SrSiVSbO$_{8}$ (P3, no. 143) was studied in mBEEF (remark: doubtful), where its hole mass (harmonic mean over directions) equals 3.186 m_e.

SrZrO$_{3}$ (R$\bar{3}$, no. 148) was studied in DFT-r2SCAN, where its lattice constant a equals 5.696 Å, its lattice constant c equals 16.06 Å, its density equals 5.009 g/cm³ and its mean distance to the nearest neighbour equals 2.142 Å. Measurements on SrZrO3 (Pnma) find a density of 5.45 g/cm³.

Within BEEF-vdW, MoCrPt$_{6}$ (P4/mmm, no. 123) (+3% (100) biaxial strain, out-of-plane dimension fixed) is found to have a density of states within about 0.2 eV of the Fermi level of 0.909 states/eV per atom, a spin polarisation near the Fermi level of 46.83 % and a largest spin moment on one atom of 3.361 μB.

TaSnSe$_{2}$ (P6$_{3}$/mmc, no. 194) was studied in DFT-HSE06, where its lowest optical phonon at the zone centre (negative if imaginary) equals 14.07 cm⁻¹.

CdSiP$_{2}$ chalcopyrite (uniaxial [110] strain of -1.6%) was studied in DFT-HSE06, where its lattice constant a equals 5.648 Å, its lattice constant c equals 10.59 Å, its density equals 3.983 g/cm³, its mean distance to the nearest neighbour equals 2.324 Å, its shortest distance from Cd to its first shell of neighbours equals 2.551 Å and its longest distance from Cd to its first shell of neighbours equals 2.564 Å. Experimentally, unstrained CdSiP2 (I-42d) has a = 5.678 Å. Experimentally, unstrained CdSiP2 (chalcopyrite, I-42d) has a density of 4 g/cm³.

Within DFT-HSE06, MgAl$_{2}$O$_{4}$ (Cmcm, no. 63) is found to have a calculated band gap of 7.04 eV.

LiHSe (Pmc2$_{1}$, no. 26) was studied in HSE06@PBE, where its calculated band gap equals 3.58 eV.

beta-PbO (Pbcm) (-0.8% uniaxial strain along [001]) was studied in rev-vdW-DF2, where its calculated band gap equals 2.00 eV. Experimentally, unstrained PbO (massicot (β), Pbcm) has a band gap of 2.8 eV (approximate value).

Ba$_{3}$IrO$_{6}$ (Fm$\bar{3}$m, no. 225) was studied in DFT-r2SCAN, where its lattice constant a equals 8.815 Å, its density equals 6.791 g/cm³ and its mean distance to the nearest neighbour equals 2.224 Å.

HgTl$_{2}$PbBr$_{4}$ (C2/m, no. 12) (-1.5% (100) biaxial strain) was studied in GLLB-SC, where its electron effective mass equals 0.37 m_e.

Within mBEEF, Ba$_{4}$WSnO$_{8}$ (P4/mmm, no. 123) is found to have a calculated band gap of 0.00 eV.

Within SCAN, Mg$_{2}$Al$_{2}$FeS$_{6}$ (C2/m, no. 12) (remark: doubtful: it includes the strain energy of another functional's geometry) is found to have a formation energy of -1.22 eV/atom.